DFT results

CuScSiO₄ in I2₁2₁2₁, No. 24, pressure: 3 GPa
functional: AM05
volume per atom: 11.1 Å^3/atom

SrRuO₂S in P4/mmm, No. 123
functional: WC
remark: doubtful
maximum spin magnetic moment on a single atom: 0.320 μB

Fe₂Mn in I4/mmm, No. 139, under uniaxial strain of -1.5% in the [110] direction
functional: LAK
magnetic moment: 3.15 μB/atom

Ag₂InGaO₄ in C2/m, No. 12
functional: DFT (LDA)
remark: doubtful: it includes the strain energy of another functional's geometry
E_f: -1.40 eV per atom

Hf2Se3Te in P21/m
functional: MACE-MPA-0+D3(BJ) (machine-learned potential)
volume per atom: 25.5 Å^3/atom

Ir₃Ag₃Sb₂ in P4mm, No. 99
functional: DFT (r2SCAN)
average DOS within approximately ±0.2 eV of the Fermi level: 0.430 states/eV per atom

Na₄Ti₃Cr₂O₁₂ in P1, No. 1
functional: PBE+U
maximum spin magnetic moment on a single atom: 2.250 μB

Cs₂Sn₂Cl₃Br₃ in P4mm, No. 99, (110) in-plane biaxial strain of +0.8%
functional: PET-OMAD-S+D3(BJ) (machine-learned potential)
volume per atom: 34.7 Å^3/atom

CdZn₂S₃ in P3m1, No. 156, (0001) in-plane biaxial strain of -1.6%
functional: PET-OMat-S (machine-learned potential)
volume per atom: 21.6 Å^3/atom

GaAl₃P₂As₂ in Pm, No. 6, (001) in-plane biaxial strain of +1%
functional: DFT (PBE)
a-axis lattice constant: 5.665 Å
b-axis lattice constant: 4.015 Å
c lattice constant: 7.912 Å
calculated density: 3.345 g/cm^3
nearest-neighbor distance averaged over all atoms: 2.414 Å
smallest first-neighbour distance of phosphorus: 2.387 Å

PbSrRu₂O₆ in Fm-3m, No. 225
functional: BLYP
magnetic moment: 0.34 μB/atom

BaMg₂Bi₂ in P-3m1, No. 164
functional: HSE06@PBE
calculated E_g (direct): 1.337 eV

CaF2-type nickel disilicide, uniaxially strained by -2.25% along [110], zero transverse strain
functional: DFT (PBE)
average DOS within approximately ±0.2 eV of the Fermi level: 0.299 states/eV per atom
average v_F: 6.580 10⁵ m/s
strain energy per atom: 4.841 meV/atom
stress along the uniaxial loading direction (positive for tension): -5.364 GPa

Mo₂WS₅Se in P3m1, No. 156
functional: PBE+D3(BJ)
E_f: -0.94 eV per atom

ZrMoC₂ in P4/mmm, No. 123, uniaxially strained by +2.25% along [001], zero transverse strain
functional: DFT (LDA)
average DOS within approximately ±0.2 eV of the Fermi level: 0.435 states/eV per atom
average v_F: 6.116 10⁵ m/s

SnSi₅Ge₆ in P-4m2, No. 115
functional: PET-OMAD-S (machine-learned potential)
remark: without LO-TO splitting
maximum zone-center phonon frequency (no LO-TO splitting): 393 cm⁻¹